r2SCAN run on KNa2SbCl6 (space group R3), neutral K interstitial, 30-atom cell, from the pure elements (remark: doubtful: it includes the strain energy of another functional's geometry) finished: formation energy = -0.78 eV
LDA run on hexagonal Au2Bi3 (space group P63/mmc, No. 194) (remark: doubtful) finished: density of states within about 0.2 eV of the Fermi level = 0.454 states/eV per atom